Simulation summary

GGA-PBEsol predicts that the Hᵢ⁰ defect in KCsSiH₆ (F4̄3m) (72-site supercell) (remark: doubtful: the moment doesn't fit the electron count, so bands are partly filled on this k-mesh) has a net magnetic moment of the simulation cell (spin only) of 0.750 μB and a maximum atom-resolved spin moment of 0.032 μB. GGA-PBEsol gives the V_Nb⁰ defect (site 1 of 2) in MgGeNb₂O₈ (Cm) (36-site supercell) (remark: doubtful) a net magnetic moment of the simulation cell (spin only) of 5 μB and a maximum atom-resolved spin moment of 1.053 μB. GGA-PBEsol gives substitutional vanadium on the tungsten site in WN₂ (Fd3̄m) (25% V-doped) (remark: doubtful) a net magnetic moment of the simulation cell (spin only) of 0.129 μB and a maximum atom-resolved spin moment of 0.015 μB. rVV10 predicts that the Si_As defect (3-fold site) in As₄Se₃ (R3̄m) (site fraction 1/28) (remark: doubtful) has a net magnetic moment of the simulation cell (spin only) of 0.345 μB and a maximum atom-resolved spin moment of 0.042 μB. N12 gives the V_K⁰ defect (13-fold site) in ordered KNaS₀.₅Se₀.₅ (P4mm) (24-site supercell) a net magnetic moment of the simulation cell (spin only) of 1 μB and a maximum atom-resolved spin moment of 0.121 μB. r2SCAN+D3(BJ) predicts that W substituting for Ta in Ba3Ta2O8 (R-3m) (1 in 4) has a net magnetic moment of the simulation cell (spin only) of 1 μB and a maximum atom-resolved spin moment of 0.412 μB. r²SCAN predicts that the Cd_Ca defect in Pd₃MnCa₂As₄ (P4̄m2) (site fraction 1/8) (remark: doubtful) has a net magnetic moment of the simulation cell (spin only) of 15.15 μB. GGA-PBEsol predicts that a neutral F interstitial in RaMn2O3 (C2/m) (36-atom cell) has a net magnetic moment of the simulation cell (spin only) of 1 μB and a maximum atom-resolved spin moment of 3.875 μB.